Computed values

orthorhombic Lu5Si3O (space group Fmmm, No. 69); DFT (r2SCAN); length of lattice vector a 10.61 Å; b 10.61 Å; lattice parameter c 13.01 Å
Ba3Ru2BiO9 (space group P-3m1); DFT (r2SCAN); length of lattice vector a 5.850 Å; lattice parameter c 7.190 Å
GdLa2O3 (space group P-3m1); DFT (PBEsol); length of lattice vector a 3.523 Å; lattice parameter c 8.762 Å; volumetric mass density 8.518 g/cm3; average nearest-neighbor distance 2.456 Å; minimum interatomic distance 2.394 Å
Ru2B3 (space group P63/mmc), Ta substituting for Ru, 1 in 16; DFT (r2SCAN); length of lattice vector a 2.906 Å; lattice parameter c 12.92 Å; average bond length at the dopant site (7 nearest neighbors) 2.259 Å; relative change in volume per atom 0.966 %
monoclinic Mo2TiWSe8 (space group Cm, No. 8); r2SCAN+D3(BJ); length of lattice vector a 26.39 Å; b 3.331 Å; lattice parameter c 5.805 Å
tetragonal Au4NiMg2 (space group I4/mmm, No. 139), substitutional lithium impurity at the nickel site, site fraction 1/4; DFT (PBEsol); length of lattice vector a 5.501 Å; lattice parameter c 7.959 Å; average bond length at the dopant site (12 nearest neighbors) 2.799 Å; relative change in volume per atom 1.040 %
tetragonal Ba2HFBr2 (space group P-4m2, No. 115); DFT (r2SCAN); length of lattice vector a 4.536 Å; lattice parameter c 7.396 Å
Cr4AlGeC2 (space group P-6m2); DFT (r2SCAN); length of lattice vector a 2.869 Å; lattice parameter c 12.29 Å; volumetric mass density 6.285 g/cm3; average nearest-neighbor distance 2.121 Å; minimum interatomic distance 1.950 Å